We ran BEEF-vdW on Nb3Se2 (R-3m) and found that its lowest q = 0 optical phonon frequency ν_opt (minus sign if imaginary) is -81.26 1/cm.
We ran optPBE-vdW on PdAl2 (Fm-3m) and found that its lowest q = 0 optical phonon frequency ν_opt (minus sign if imaginary) is 228.3 1/cm.
When WRh (Pmma) is calculated with HISS (remark: doubtful: differences from other cells or methods may come from unequal k-meshes, smearings or other settings), the lowest q = 0 optical phonon frequency ν_opt (minus sign if imaginary) is -55.74 1/cm.
When Ca4Se3Te (I4/mmm) is calculated with PET-MAD-S 1.6 (machine-learned potential), the lowest q = 0 optical phonon frequency ν_opt (minus sign if imaginary) is 71.77 1/cm.